Calculations on Rh2SbTe in P-6m2 with r2SCAN meta-GGA yield an electrons per atom (filled shells, Te 5s) of 1.7, a band centre from the Fermi level (filled shells, Te 5s) of -12.60 eV, an electrons per atom (filled shells, Te 5p) of 4.0 and a band centre from the Fermi level (filled shells, Te 5p) of -4.62 eV. With r2SCAN meta-GGA, we obtain for Rb2VO2F3 in Pnma, No. 62 an electrons per atom (filled shells, Rb 4p) of 6.0, a band centre from the valence band top (filled shells, Rb 4p) of -8.27 eV, an electrons per atom (filled shells, V 3d) of 2.9, a band centre from the valence band top (filled shells, V 3d) of -3.13 eV, an electrons per atom (filled shells, O 2p) of 4.7 and a band centre from the valence band top (filled shells, O 2p) of -1.74 eV.